Calculated properties

tetragonal Hf4PtCo (space group P4/mmm) by PBEsol+DMFT → computed band gap 0.00 eV
hexagonal BaZnGe (space group P63/mmc) by r²SCAN → energy of formation -0.59 eV/atom
Pb3C2Ge (space group Cm) by r2SCAN+SOC → volume 22.4 Å³/atom
LiNbO2 (space group P63/mmc), -1% uniaxial strain along [11-20] by AM05 → computed band gap 1.56 eV